At the GGA-PBE level, TaNbCN (space group Pmm2, no. 25) (+3% strain along the [010] axis, no transverse cell relaxation) shows a DOS near EF (about ±0.2 eV) of 0.577 states/eV per atom, an avg. Fermi velocity vF of 3.455 10⁵ m/s, a ΔE vs. the undeformed cell of 15.66 meV atom⁻¹ and a uniaxial stress σ (positive in tension) of 14.61 GPa.
At the r²SCAN+D3(BJ) level, TaPtTe4 (space group P2/m, no. 10) shows a DOS near EF (about ±0.2 eV) of 0.559 states/eV per atom.
At the GGA-PBEsol level, ε-Ag3Sn (space group Pmmn, no. 59) (-1.6% isotropic strain within the (001) plane) (remark: doubtful: the k-mesh, or the interpolation on it, may be too coarse) shows a DOS near EF (about ±0.2 eV) of 0.283 states/eV per atom.
According to r²SCAN, Au (space group I4/mmm) has a DOS near EF (about ±0.2 eV) of 0.259 states/eV per atom and an avg. Fermi velocity vF of 14.87 10⁵ m/s.
According to GGA-PBEsol, KVOSe (space group Pmm2, no. 25) has a DOS near EF (about ±0.2 eV) of 0.410 states/eV per atom, an avg. Fermi velocity vF of 2.514 10⁵ m/s, a spin polarization around the Fermi energy of 98.01 % and a maximum local spin moment of 1.821 Bohr magnetons.
According to TPSS, β-tin has a DOS near EF (about ±0.2 eV) of 0.481 states/eV per atom and an avg. Fermi velocity vF of 12.74 10⁵ m/s.
At the LDA level, AlCu (space group P-6m2, no. 187) (uniaxially strained by +1% along [1-100]) shows a DOS near EF (about ±0.2 eV) of 0.229 states/eV per atom, an avg. Fermi velocity vF of 8.242 10⁵ m/s, a ΔE vs. the undeformed cell of 0.524 meV atom⁻¹ and a uniaxial stress σ (positive in tension) of 1.184 GPa.
At the PBE+D3(BJ) level, TaPtS4 (space group P2/m, no. 10) shows a DOS near EF (about ±0.2 eV) of 0.588 states/eV per atom.
According to PW91, WMn (space group Pm-3m) (remark: not the ground state) has a DOS near EF (about ±0.2 eV) of 1.498 states/eV per atom, an avg. Fermi velocity vF of 2.939 10⁵ m/s, a spin polarization around the Fermi energy of 49.41 % and a maximum local spin moment of 0.487 Bohr magnetons.
At the GGA-PBE level, MoCrSe6 (space group Fm-3m, no. 225) (same cell size and shape as MoCrS6) shows a DOS near EF (about ±0.2 eV) of 0.782 states/eV per atom, a spin polarization around the Fermi energy of 13.18 % and a maximum local spin moment of 1.297 Bohr magnetons.
At the r²SCAN level, tungsten phosphide (WP) (space group P-6m2, no. 187) shows a DOS near EF (about ±0.2 eV) of 0.361 states/eV per atom and an avg. Fermi velocity vF of 7.026 10⁵ m/s.
At the LDA level, SrBi2 (space group Cmcm, no. 63) (remark: doubtful) shows a DOS near EF (about ±0.2 eV) of 0.397 states/eV per atom.
At the GGA-PBEsol level, IrAg (space group Cmmm, no. 65) shows a DOS near EF (about ±0.2 eV) of 1.023 states/eV per atom and an avg. Fermi velocity vF of 4.003 10⁵ m/s.
According to LDA (VWN), Mo2PtNi (space group Pmmm, no. 47) (same cell size and shape as Fe2PtNi) has a DOS near EF (about ±0.2 eV) of 0.802 states/eV per atom and an avg. Fermi velocity vF of 3.637 10⁵ m/s.
At the GGA-PBE level, NiCu5 (space group P4/mmm, no. 123) shows a DOS near EF (about ±0.2 eV) of 0.490 states/eV per atom.
At the GGA-PBE level, MnFeNi6 (space group P4/mmm) (-1% biaxial strain in the (001) plane) shows a DOS near EF (about ±0.2 eV) of 0.725 states/eV per atom, a spin polarization around the Fermi energy of -41.37 %, a maximum local spin moment of 3.330 Bohr magnetons, a ΔE vs. the undeformed cell of 1.876 meV atom⁻¹ and a ⟨σ∥⟩ (tension positive) of -2.567 GPa.
According to GGA-PBE, Zr2Ti3N5 (space group I4/mmm) (+0.75% biaxial strain in the (001) plane) has a DOS near EF (about ±0.2 eV) of 0.443 states/eV per atom, a ΔE vs. the undeformed cell of 2.320 meV atom⁻¹ and a ⟨σ∥⟩ (tension positive) of 4.275 GPa.
According to rSCAN, Cd2AsCl (space group R-3m) has a DOS near EF (about ±0.2 eV) of 0.180 states/eV per atom and an avg. Fermi velocity vF of 5.231 10⁵ m/s.
At the r²SCAN+D4 level, NaAuH2O2 (space group Pm, no. 6) shows a DOS near EF (about ±0.2 eV) of 0.097 states/eV per atom.
At the r²SCAN+D4 level, CsCl-type LaHg (space group Pm-3m) shows a DOS near EF (about ±0.2 eV) of 1.402 states/eV per atom and an avg. Fermi velocity vF of 3.142 10⁵ m/s.
According to optB88-vdW, corundum-type titanium(III) oxide (remark: doubtful) has a DOS near EF (about ±0.2 eV) of 0.397 states/eV per atom.
According to PW91, ZnGeN2 (space group P-6m2) has a DOS near EF (about ±0.2 eV) of 0.400 states/eV per atom.
At the r²SCAN level, Ru2NbN2 (space group R3m, no. 160) (remark: doubtful: the cell's symmetry or starting geometry may have kept it from a lower structure) shows a DOS near EF (about ±0.2 eV) of 0.594 states/eV per atom.
According to MS2, Mn2Ni4AuSi (space group R-3m) has a DOS near EF (about ±0.2 eV) of 0.682 states/eV per atom, a spin polarization around the Fermi energy of -34.94 % and a maximum local spin moment of 3.600 Bohr magnetons.
According to revTPSS, YCuAs2 (space group P4/nmm, no. 129) has a DOS near EF (about ±0.2 eV) of 0.235 states/eV per atom.
According to LDA, manganese disulfide (MnS2) (space group R-3m, no. 166) has a DOS near EF (about ±0.2 eV) of 0.473 states/eV per atom, an avg. Fermi velocity vF of 2.528 10⁵ m/s, a spin polarization around the Fermi energy of -16.65 % and a maximum local spin moment of 2.595 Bohr magnetons. Experiment gives MnS2 (pyrite, Pa-3) an ordered moment of 5 μB (for Mn).
According to GGA-PBEsol, CrFeHgZn (space group P4mm, no. 99) (under 6 GPa pressure) (remark: not the ground state) has a DOS near EF (about ±0.2 eV) of 0.820 states/eV per atom, an avg. Fermi velocity vF of 2.049 10⁵ m/s, a spin polarization around the Fermi energy of -48.01 % and a maximum local spin moment of 2.731 Bohr magnetons.
At the r²SCAN level, CuNi3 (space group Pm-3m) (remark: doubtful) shows a DOS near EF (about ±0.2 eV) of 0.893 states/eV per atom, an avg. Fermi velocity vF of 3.524 10⁵ m/s and a spin polarization around the Fermi energy of -64.67 %.
According to GGA-PBEsol, BaTiPCl (space group R3m, no. 160) (same cell size and shape as BaHfPCl) (remark: doubtful) has a DOS near EF (about ±0.2 eV) of 0.576 states/eV per atom.
According to GGA-PBEsol, silver (Ag) (space group R-3m, no. 166) (+3% strain along the [1-100] axis, no transverse cell relaxation) has a DOS near EF (about ±0.2 eV) of 0.279 states/eV per atom, an avg. Fermi velocity vF of 13.15 10⁵ m/s and a uniaxial stress σ (positive in tension) of 4.523 GPa.
At the revPBE level, IrPt2PdSi4 (space group Pm, no. 6) shows a DOS near EF (about ±0.2 eV) of 0.244 states/eV per atom.
According to PW91, rock salt nickel oxide (remark: doubtful) has a DOS near EF (about ±0.2 eV) of 0.951 states/eV per atom and an avg. Fermi velocity vF of 4.083 10⁵ m/s.